## MgIrZn$_2$O$_6$ (R3)
MACE-MPA-0 (machine-learned potential) results
shear modulus (Hill average): 45.69 GPa
Young's modulus (Hill average): 123.4 GPa
elastic constant C11: 221.3 GPa
elastic constant C12: 125.2 GPa
elastic constant C13: 98.38 GPa
elastic constant C33: 171.5 GPa